Computed values

[PET-OMat-S (machine-learned potential)] CaHfIrZn (F-43m): volume = 19 Å³ per atom
[DFT-r2SCAN] In2GaAs3 (Cm): volume = 26 Å³ per atom